DFT results

| Crystal | Symmetry | Method | Result |
|---|---|---|---|
| Zr4BiSbP2 | No. 187 | r²SCAN | interband ε2 (3 eV) 19; interband ε2 (5 eV) 8.6 |
| Y2PdCuAl4 | No. 38 | r²SCAN | interband ε2 (3 eV) 12; interband ε2 (5 eV) 8.5 |
| V5P3 | No. 193 | r²SCAN | interband ε2 (3 eV) 13; interband ε2 (5 eV) 10 |
| Y5AsTe4 | I4/mmm | r2SCAN+rVV10 | interband ε2 (3 eV) 4.6; interband ε2 (5 eV) 8.9 |
| MgGaF6 | No. 225 | r²SCAN | interband ε2 (3 eV) 0.10; interband ε2 (5 eV) 0.00 |
| HfBi | No. 198 | r²SCAN | interband ε2 (3 eV) 19; interband ε2 (5 eV) 12 |
| Sc3Rh2PdSn3 | No. 189 | r²SCAN | interband ε2 (0.5 eV) 23; interband ε2 (0.75 eV) 6.1; interband ε2 (1 eV) 10; interband ε2 (1.25 eV) 29; interband ε2 (1.5 eV) 22; interband ε2 (2 eV) 21 |
| β-terbium | - | r²SCAN | interband ε2 (0.5 eV) 33; interband ε2 (0.75 eV) 14; interband ε2 (1 eV) 14; interband ε2 (1.25 eV) 12; interband ε2 (1.5 eV) 12; interband ε2 (2 eV) 13 |